According to r2SCAN, a dilute Au solute in SrNi4Sn2 (I4/mcm) (remark: it replaces Ni; with a chemical potential of 0.0 eV for the replaced atom) has a solution energy referenced to the solute's elemental chemical potential of 0.07 eV.